Simulation summary

When As1 Cd1 Cs1 Se3 [No. 14] is calculated with r²SCAN+rVV10 shifted to the HSE06 gap, the RI (long-wavelength limit) is 2.35, the electronic dielectric constant is 5.54, the index of refraction n for 589 nm light is 2.54, the long-wavelength birefringence is 0.208, the optical birefringence at 589 nm is 0.294 and the ν$_{d}$ is 7.9.
We ran r²SCAN shifted to the HSE06 gap on As3 Ba1 Cu1 Si2 [No. 62] and found that its RI (long-wavelength limit) is 3.27, its electronic dielectric constant is 10.7, its index of refraction n for 589 nm light is 3.93, its long-wavelength birefringence is 0.265, its optical birefringence at 589 nm is 0.529 and its absorption threshold for vertical transitions at α = 1 μm⁻¹ is 1.88 eV.